At the HSE06 level, tetragonal BeAg2TiS4 in I-42m, #121 (-2% uniaxial strain along [100]) (remark: without LO-TO splitting) shows a highest phonon wavenumber at q = 0 (without LO–TO splitting) of 492 cm⁻¹.
At the r²SCAN level, monoclinic Hf2Se3Te in Cm, #8 (at 8 GPa) shows an electronic DOS in a window of about ±0.2 eV centered on the Fermi energy of 0.110 states/eV per atom.
At the LDA level, rhombohedral Ba2LaRuO6 in R-3, #148 (remark: not the ground state) shows a net magnetization of 0.28 μB/atom.
According to optB88-vdW, tetragonal RbNaZn2P2 in P4mm, #99 has a m_e* of 0.10 m_0.
According to PBEsol, monoclinic CsKLi2ZrSe4 in P2, #3 has an isotropic aggregate V_P of 2.675 km/s, a transverse elastic wave velocity in the polycrystal of 1.481 km/s and a Debye temperature from elastic constants of 158.7 K.
At the r²SCAN level, orthorhombic Ta3Rh5 in Cmmm, #65 shows an a of 7.562 Å, a lattice constant b of 8.120 Å, a lattice constant c of 3.960 Å, a mass density of 14.44 g/cm³, a mean distance to the closest neighbouring atom of 2.671 Å and a minimum first-shell distance around Rh of 2.638 Å.
According to revTPSS, orthorhombic CaPd2As2P2 in Immm, #71 (remark: doubtful: it includes the strain energy of another functional's geometry) has an enthalpy of formation of -0.38 eV per atom.
At the HISS level, Ga3AlBP5 in Imm2 shows a computed smallest valence-to-conduction band gap at the same k-point of 1.788 eV.
At the PBEsol level, orthorhombic In3Ga2P3As2 in Imm2, #44 (-1% biaxial strain in the (001) plane) shows a cell volume per atom of 24.0 Å^3/atom.
At the MACE-MPA-0 (machine-learned potential) level, orthorhombic NbHf3C4 in Pmmm, #47 shows an enthalpy of formation of -0.92 eV per atom.
According to PBEsol, tetragonal Ir3PtGa4 in P4/mmm, #123 has an enthalpy of formation of -0.43 eV per atom.
According to r²SCAN, MgCd3Hg2Te6 in P3m1 (+1.2% uniaxial strain along [1-100]) has a mean ε_trans of -0.401 %.
At the r2SCAN0+SOC level, Cd4MgS4Se in R3m shows a computed smallest valence-to-conduction band gap at the same k-point of 2.679 eV.
At the LDA level, tetragonal ZrRhAl2 in P4/mmm, #123 shows an enthalpy of formation of -0.65 eV per atom.
At the PBEsol level, tetragonal zirconium orthogermanate (ZrGeO4) in I41/a, #88 (at 5 GPa) shows a Hill shear modulus of 96.38 GPa, a polycrystalline Young's modulus (Hill) of 255.7 GPa, a C11 of 433.4 GPa, a C12 of 191.9 GPa and a C13 of 154.1 GPa.
According to PBEsol, monoclinic SrCaTi2SnO8 in Cm, #8 has a computed band gap of 2.99 eV.